Q: What does DFT-r2SCAN give for U5ON3 (No. 11) (species: Zr, start: crystal)?
A: The first-step mass gain due to Zr uptake is 11.0 %.